Computed values

compound  case  theory  remark  result
V_As with F added near the fully strained In0.5Ga0.5As/InP(001) interface  0.8 Å into the In0.5Ga0.5As from interface 1  DFT-HSE06  one site in one model; its depth differs with its charge; not checked against measurements  energy released on binding a free F atom, with the defect in charge state 0 both before and after 5.17 eV; binding energy with respect to free atomic fluorine for a mid-gap Fermi level in In0.5Ga0.5As (positive means favourable) 4.74 eV; energy cost of removing the bound F as a free atom with EF at the conduction band edge of In0.5Ga0.5As 5.00 eV
F at an O vacancy near the interface of SiO2 with relaxed Si0.5Ge0.5(001)  0.0 Å into the amorphous SiO2 from interface 1  DFT-r2SCAN  one site in one model; not checked against measurements  energy gain upon attaching an isolated fluorine atom with the electron chemical potential at the VBM of Si0.5Ge0.5 4.18 eV